Computed values

Calculations on a BeGeN2(100) slab in Pna21 (12.9 Å thick film) with HISS yield an ionization potential of 6.6 eV.
With optB88-vdW, we obtain for TaNb2WS2O6 in Cm (remark: doubtful: it includes the strain energy of another functional's geometry) an energy of formation of -2.1 eV per atom.
With hybrid DFT (HSE06), we obtain for substitutional germanium on the cobalt site (Ge_Co) in Ta2Co in I4/mcm (1 of 8 replaced) a substitution energy of -1.2 eV.
Calculations on substitutional manganese on the bismuth site (Mn_Bi) in Bi2Sb2SeTe5 in C2/m (1 of 6 replaced) with r2SCAN+rVV10 (remark: doubtful: the moment doesn't fit the electron count, so bands are partly filled on this k-mesh) yield a calculated widest gap near the Fermi level of 0.564 eV and a calculated gap between filled and empty levels of 0.000 eV.
With hybrid DFT (HSE06), we obtain for Sr3ScCrO6 in R-3c (remark: not the ground state) a calculated widest gap near the Fermi level of 4.062 eV, a calculated gap between filled and empty levels of 4.062 eV and a largest spin moment on one atom of 2.562 μB.
Calculations on Fe substituting for Ni in Rb2NiF4 in I4/mmm (1 in 4) with PBEsol+DMFT yield a largest lasting moment of a d shell in the paramagnet of 3.905 μB and a largest instantaneous moment of a d shell of 3.917 μB.
Calculations on the (110) surface of Rb2ReBr6 in Fm-3m (11.1 Å film) with DFT (PBEsol) (remark: not the ground state) yield a calculated band gap of 0.7 eV.
With rMS-RPBEl, we obtain for YbRu2P2 in I4/mmm a density of states within about 0.4 eV of the Fermi level of 0.319 states/eV per atom.
Calculations on Nb2Ni in I4/mcm with MACE-MPA-0 (machine-learned potential) yield an energy of formation of -0.2 eV per atom.
Calculations on ZnCdGaNO2 in P21 with rMS-RPBEl (remark: doubtful: it includes the strain energy of another functional's geometry) yield an energy of mixing from Zn2GaNO2 and Cd2GaNO2 in the Cmc21 structure of 1.547 meV/atom.
With hybrid DFT (HSE06), we obtain for substitutional tin on the silicon site (Sn_Si) (site 3 of 4) in ordered Ge0.25Si0.75 in P-4m2 (1 of 24 replaced) (remark: doubtful: it includes the strain energy of another functional's geometry) a substitution energy of 0.6 eV.
With DFT (r2SCAN), we obtain for CdSnCl6 in R-3 a mean electron mass of 0.51 electron masses.
With DFT (r2SCAN), we obtain for a V5Si(010) slab in Cmmm (12.2 Å thick film) a density of states within about 0.2 eV of the Fermi level of 1.069 states/eV per atom.
Calculations on LaTl5S4 in C2/m with DFT (r2SCAN) yield a lattice constant a of 18.51 Å, a lattice constant b of 4.234 Å, a lattice constant c of 8.466 Å, a density of 6.923 g/cm³, a mean distance to the nearest neighbour of 2.905 Å and a β of the conventional cell of 111.3 °.
With r2SCAN+rVV10, we obtain for Lu substituting for In in AgInTe2 in I-42d (1 in 8) a substitution energy of -1.8 eV.
Calculations on neutral oxygen at an interstitial site (O_i) in SrPd6Si4 in P-6m2 (33-atom simulation cell) with DFT (PBEsol) yield a density of states within about 0.4 eV of the Fermi level of 0.368 states/eV per atom.